compound; symmetry; case; functional; remark; highest Γ-point phonon frequency [cm-1]
MgSbTa; P4/nmm; -; HSE; without LO-TO splitting; 261
SeTi₃; Cmcm; on the lattice of Ti3S; GGA-PBEsol; without LO-TO splitting; 360
FePdPt₂; P4/mmm; -0.75% uniaxial strain along [110]; HSE; without LO-TO splitting; 222
CaLaPdAu; F-43m; -; MACE-MPA-0 (machine-learned potential); without LO-TO splitting; 148
LiNi₉Pd₂; P-3m1; -; PET-OMat-S (machine-learned potential); without LO-TO splitting; 450
BaLa₂Ru; R3m; -; r²SCAN; without LO-TO splitting; 133
MnZn2CoSe4; P-42m; -; HSE03; without LO-TO splitting; 259
CdI₆Pb₂; P-31m; at 6 GPa; CHGNet 0.3.0+D3(BJ) (machine-learned potential); "doubtful: it relaxed to a cell whose proportions differ from the given one's by over 8%; without LO-TO splitting"; 135
Ag2BiGaSe4; I-4; -; PBE0; without LO-TO splitting; 225
Ir2MnAl; P4/mmm; -; PET-OMat-S (machine-learned potential); without LO-TO splitting; 359
SrCaAg2Ga2; P-3m1; -; rev-vdW-DF2; without LO-TO splitting; 179
AuCu₄Hf; F-43m; -1% biaxial strain in the (001) plane; HSE; without LO-TO splitting; 333
AlH₅K₂; P4/mmm; -; PET-OMAD-S (machine-learned potential); without LO-TO splitting; 1479
Al₄Ru₅W; P4/mmm; -; GGA-PBEsol; without LO-TO splitting; 346
AlNbRu₂; Fm-3m; -; GGA-PBEsol; without LO-TO splitting; 307
AlGaTiV; Pmmm; -; MACE-MPA-0 (machine-learned potential); without LO-TO splitting; 300